Calculated properties

According to PET-OMat-S (machine-learned potential), Mg2Hg2STe3 (space group Pm) has a transverse speed of sound in a polycrystal of 1.477 km/s and an elastic Debye temperature of 154.4 K. At the SevenNet-0 (machine-learned potential) level, monoclinic Zr4AsSe3S2 (space group C2/m) shows a transverse speed of sound in a polycrystal of 2.247 km/s and an elastic Debye temperature of 261.0 K. At the PBEsol level, YNbN2O (space group Pmc21) shows a transverse speed of sound in a polycrystal of 3.390 km/s and an elastic Debye temperature of 483.9 K. According to MACE-MPA-0 (machine-learned potential), monoclinic Ta2TiNb3Pt2 (space group C2) has a transverse speed of sound in a polycrystal of 2.586 km/s and an elastic Debye temperature of 335.0 K.